WC run on Ag-Pd-Sn compound AgPdSn [F-43m, no. 216] finished: density of states within about 0.2 eV of the Fermi energy = 0.430 states/eV per atom, avg. Fermi velocity vF = 10.28 10⁵ m/s
SevenNet-l3i5 (machine-learned potential) run on cesium yttrium scandium telluride (Cs2YScTe4) [P-3m1, no. 164] finished: mean atomic volume = 38.8 Å³/atom
PET-OMat-S (machine-learned potential) run on titanium cobalt silicide (Ti5CoSi2) [P-4m2, no. 115] finished: Hill-averaged shear modulus GH = 51.21 GPa, Hill-averaged Young's modulus = 136.5 GPa, elastic modulus C11 = 193.0 GPa, elastic modulus C12 = 111.7 GPa, elastic modulus C13 = 85.20 GPa, elastic modulus C33 = 286.9 GPa
LDA run on indium ruthenium phosphide (InRu2P) [Cmcm, no. 63], on the lattice of MgRu2P finished: calculated E_gap = 0.00 eV
mBEEF run on NbCu3 [Fm-3m] finished: density of states within about 0.2 eV of the Fermi energy = 0.355 states/eV per atom, avg. Fermi velocity vF = 4.252 10⁵ m/s
HSE06 run on strontium magnesium tin selenide (SrMgSn2Se4) [Imma, no. 74], Imma order with 62% unlike pairs (remark: doubtful: it includes the strain energy of another functional's geometry) finished: energy relative to the ordered P2/m structure = -18.98 meV/atom
vdW-DF2 run on BaAgBiTe3 [P21/m] finished: calculated E_gap = 0.61 eV
GW (G0W0 from HSE06) run on magnesium cadmium zinc telluride (Mg2CdZnTe4) [Cm, no. 8] finished: calculated E_gap = 2.93 eV
r²SCAN run on yttrium scandium gallium nitride (YSc2GaN4) [Pmmm, no. 47] finished: calculated E_gap = 0.97 eV
PBEsol run on cesium sodium palladium selenide (CsNaPdSe2) [Imm2, no. 44] finished: lowest zone-center optical phonon frequency (negative if imaginary) = 34.96 cm-1
PBEsol run on Mn2Fe5In [I4/mmm] finished: ρ = 8.868 g/cm3, average nearest-neighbor distance = 2.441 Å, unit-cell edge length a = 3.911 Å, c = 12.34 Å, average nearest-neighbor distance at the 14-coordinate In site = 2.715 Å
r²SCAN+rVV10 run on C8H2Cl4O4 [C2/m], at 3 GPa finished: calculated E_gap = 3.56 eV
HSE06 run on Pb2CdSnSe4 [P3m1], on the lattice of Pb2CdZnSe4 finished: calculated E_gap = 0.99 eV
rev-vdW-DF2 run on C6H8P2O4S [P2_1/m, no. 11] (remark: doubtful: it includes the strain energy of another functional's geometry) finished: enthalpy of formation = -0.30 eV atom⁻¹
BEEF-vdW run on Zn-Ga-Sn-Bi compound ZnGaSnBi3 [Imm2, no. 44] finished: calculated E_gap = 0.00 eV
SevenNet-0 (machine-learned potential) run on Y3CoInS7 [P63] finished: bulk modulus B0 = 54 GPa
PBEsol run on cobalt rhodium arsenide (CoRhAs2) [P2_1/m, no. 11] finished: calculated E_gap = 0.00 eV
RPA@r²SCAN run on niobium manganese antimonide (NbMnSb) [P4/nmm, no. 129] finished: enthalpy of formation = -0.12 eV atom⁻¹
LDA run on calcium gallium oxide (Ca3Ga2O6) [I4/mmm, no. 139] finished: calculated direct gap Eg,dir = 2.489 eV
r²SCAN run on Pt-Co-Ni-Al compound Pt2CoNiAl6 [Pm, no. 6], +3% biaxial strain in the (001) plane finished: mean atomic volume = 15.3 Å³/atom
TASK run on C8H6I4 [P-1, no. 2], at 1.5 GPa finished: calculated E_gap = 2.80 eV
WC run on magnesium molybdenum nitride (Mg3MoN3) [Cmcm, no. 63] finished: density of states within about 0.4 eV of the Fermi energy = 0.129 states/eV per atom
HSE06 run on MoPtGa [Cmmm] (remark: doubtful: it relaxed to a cell whose proportions differ from the given one's by over 8%) finished: enthalpy of formation = -0.29 eV atom⁻¹
PBEsol run on Hg5BeS3Se3 [P3m1, no. 156] finished: mean atomic volume = 25.2 Å³/atom